First-principles data

Ge4 Sn1 Te5 (space group #1) / r²SCAN+rVV10 / magnetic moment: 0.00 Bohr magnetons per atom
Sc2Ti2As3 (space group I213) / PBEsol / formation energy: -1.10 eV per atom
Li1 N1 Sn1 (space group #156), start: r²SCAN / GW (G0W0@r²SCAN) / computed VBM–CBM gap: 1.52 eV
Li1 Mg4 Ni3 O8 (space group #123) / r2SCAN / ρ: 4.75 g/cm3 / E$_{hull}$ (compound itself excluded from the hull): 25 meV/atom / cohesive energy of the solid: 4.97 eV per atom / density of states at the Fermi level: 0.24 per eV per atom
Cs2MgMnF6 (space group R-3m) / r²SCAN+U / computed VBM–CBM gap: 5.21 eV
Ag1 F6 Mo1 (space group #2), element: Li / r²SCAN+U / computed energy gap E$_g$ of the lithium-filled host: 1.74 eV
Al1 Mg2 O6 Ta1 (space group #146) / HSE06 / computed VBM–CBM gap: 6.15 eV
NaSr2YSe4 (space group Cmmm) / G0W0 with the Bethe-Salpeter equation (from r²SCAN) / computed optical bandgap at the G0W0/BSE level: 3.52 eV / lowest zero-momentum exciton energy E$_X$ (G0W0/BSE): 3.56 eV / computed exciton binding energy included in the optical gap: 0.24 eV
Fe3 Ru1 Si4 (space group #123) / r2SCAN / ρ: 7.35 g/cm3 / E$_{hull}$ (compound itself excluded from the hull): 46 meV/atom / cohesive energy of the solid: 5.20 eV per atom / density of states at the Fermi level: 0.19 per eV per atom
Ca3 I5 In1 Sn1 (space group #156) / optB86b-vdW / computed lowest direct bandgap: 1.03 eV
vaterite-type LuBO$_3$ (space group #15), start: r²SCAN / G0W0@r²SCAN / minimum direct G0W0 band gap (r2SCAN starting point): 8.34 eV / direct QP gap minus fundamental QP gap (G_0W_0 from r2SCAN): 0.10 eV
Ca1 I6 Sc2 (space group #149) / r²SCAN+rVV10 / maximum magnetic moment on an individual atom: 0.44 μB / μ_0M_s: 0.00 T
Al1 Li2 Ni1 O4 (space group #10) / r²SCAN+U / formation energy: -2.26 eV per atom
Ag1 Lu1 Te2 (space group #11) / r²SCAN+rVV10 / V/N: 29.4 Å^3/atom
As2 Se2 Te1 (space group #8) / r²SCAN+D4 / V/N: 32.2 Å^3/atom
K1 O5 Sc1 V3 (space group #10) / r²SCAN+U / V/N: 11.5 Å^3/atom
Au1 Bi2 Lu3 Tm3 (space group #189) / r2SCAN / shear modulus of elasticity: 32.5 GPa / Young's modulus: 83.9 GPa
HfNbV4 (space group F-43m) / PBE / magnetic moment: 0.00 Bohr magnetons per atom
Cs2HfS3 (space group C2/m) / PBE / ρ: 3.82 g/cm3 / E$_{hull}$ (compound itself excluded from the hull): 68 meV/atom / cohesive energy of the solid: 4.30 eV per atom
Mo1 O5 V1 (space group #85), kelvin: 600 / PBEsol+DMFT on the frontier bands at 600 K, paramagnetic / band gap in the paramagnetic state (frontier-band DMFT): 1.4 eV / long-lived local moment along one axis from paramagnetic DMFT on the frontier bands: 1 μB / instantaneous on-site magnetic moment along a single axis from dynamical mean-field theory applied to the frontier bands: 0.99 μB; vs experiment: Mo1 O5 V1 (P4/n): optical gap = 0.9 eV (direct allowed extrapolation, lower of two edges, photoacoustic spectroscopy)
Cl2 Na1 Tl1 (space group #194) / HSE06 / computed lowest direct bandgap: 4.25 eV
Al1 H4 K1 (space group #154) / HSE06 / computed VBM–CBM gap: 6.49 eV
NiGaSiH (space group I4/mmm) / r2SCAN / magnetic moment: 0.00 Bohr magnetons per atom
CsCuF4 (space group I4/mcm) / PBE / formation energy: -1.95 eV per atom
F5 Nb2 O7 V2 (space group #1) / r²SCAN+rVV10 / ρ: 3.89 g/cm3 / E$_{hull}$ (compound itself excluded from the hull): 37 meV/atom / cohesive energy of the solid: 5.93 eV per atom
Cs2 Mn3 Te4 (space group #72), compare: mixture / RPBE against the same mixture / energy above the competing-phase mixture (RPBE): -98 meV/atom
Zn2Si2AsP3 (space group Pc) / r²SCANh / computed VBM–CBM gap: 2.14 eV
RbFe2F7 (space group Cm) / r²SCAN+U / V/N: 12.6 Å^3/atom
RhSbAs (space group P213) / PBE / V/N: 20.1 Å^3/atom
Cr3 Li3 S8 V2 (space group #164), transition: Curie / PBE force theorem / Curie–Weiss temperature from the magnetic force theorem: -235 K
B1 Na3 O3 (space group #167) / HSE06 / computed VBM–CBM gap: 3.94 eV
Br5 Cs2 Cu1 Pd1 (space group #123) / r²SCAN+rVV10 / V/N: 30.8 Å^3/atom